crystal & system & theory & remark & NQCC C_Q for ¹⁷O [MHz] \\
\hline
a-InGaZnO₄ obtained at a quenching rate of 270 K ps⁻¹ & O atom (bonded to 1 In and 2 Ga at 1.83 to 2.17 Å), defect-free, quenched sample 7 & HSE06 on r²SCAN geometries & such values missed their lab check; a learned potential made the glass & 5.28 \\